Simulation summary

hybrid DFT (HSE06) predicts that Ca on Al's site next to Mg on Al's site in wurtzite AlN (P63mc) (charge -1, spin 1/2, about Cs symmetry, nucleus: Al with 4 N at 1.86 to 1.89 Å, 1.86 Å from the atom with the most spin, mean of 2 alike) (remark: the isotropic part lacks core polarization) has a principal ²⁷Al hyperfine value (smallest in size) of -27.2 MHz, a principal ²⁷Al hyperfine value (middle in size) of -29.8 MHz and a principal ²⁷Al hyperfine value (largest in size) of -30.6 MHz. r2SCAN molecular dynamics predicts that one impact of a neutral 5 eV F atom on free sheet of graphene (incident along the normal, aimed at a point 0.1 Å from the highest C atom, on a line that passes 0.10 Å from C at the top and 1.36 Å from C at the top, slab at 0 K) (remark: one trajectory, not a mean) has a greatest depth of the F (below the host's highest atom, negative above it) of -1.17 Å and a closest approach of the projectile to any C atom of 1.10 Å. hybrid DFT (HSE06) predicts that Re on Mg's site in MgO (Fm-3m) (in its lowest form at each charge) (remark: the supercell may bias an open shell's anisotropy; not checked against measurements) has a transition level above the valence band top at a hydrostatic volume change of -1.5% (+1/0) of 4.613 eV, a transition level above the valence band top at a hydrostatic volume change of +1.5% (+1/0) of 4.619 eV, a transition level above the valence band top at -2% biaxial strain in the (001) plane in the most favourable orientation (+1/0) of 4.541 eV, a transition level above the valence band top at +2% biaxial strain in the (001) plane in the most favourable orientation (+1/0) of 4.616 eV, a transition level above the valence band top at -1% strain under uniaxial stress along [110] in the most favourable orientation (+1/0) of 4.576 eV and a transition level above the valence band top at +1% strain under uniaxial stress along [110] in the most favourable orientation (+1/0) of 4.575 eV. PBEsol on HSE06 geometries gives the O-N pair (O_As–N_As) in zincblende gallium(III) arsenide (charge 0, spin 1/2, about Cs symmetry, nucleus: Ga with 1 N at 2.07 Å and 2 As at 2.55 Å, with the most spin) (remark: this charge is never the stable one; the isotropic part lacks core polarization) an isotropic ⁶⁹Ga hyperfine coupling a of 1836 MHz and an axial ⁶⁹Ga hyperfine coupling b (A∥ = a + 2b) of 55.9 MHz.